* TlCuMnSe2 (space group I-4m2), In substituting for Mn, 1 in 5: GAM (remark: not the ground state) total spin magnetic moment of the cell 19.07 μ_B, max. atomic spin moment ms 4.242 μ_B
* TiPtSi (space group P63mc), neutral Si vacancy, 36-atom cell, from the pure elements: r2SCAN meta-GGA energy of formation 2.96 eV
* Ag₄Br₃I (space group I-42m), Br(I)×, simulation box of 32 atoms: r2SCAN meta-GGA average outward movement of the atoms coordinating the defect site -0.091 Å, largest displacement of a host atom 0.106 Å
* S₃Sr₂Y (space group P-3m1): r2SCAN+D3(BJ) computed band gap Eg 0.00 eV